formula & symmetry & case & method & result \\
\hline
CaMg2F6 & C2/m & (110) surface plane, outermost layer F, subsurface F and Mg, from the bulk band edges & DFT-HSE06 & ionization energy 10.34 eV \\
ScFe6Ge6 & P6/mmm & (10-11) surface plane, outermost layer a half-occupied layer of Sc, subsurface Ge & DFT-r2SCAN & tensile surface stress averaged over directions 1.8 N/m \\
K3VO3S & P21/m & substitutional F on the S site (F_S) & r2SCAN with HSE06 band edges & emission width at 300 K (hole capture at charge 0) 0.76 eV \\
Ta2Au & P42/mnm & (110) surface plane, outermost layer TaAu2, subsurface Ta2Au2 & DFT-r2SCAN & work function 4.74 eV \\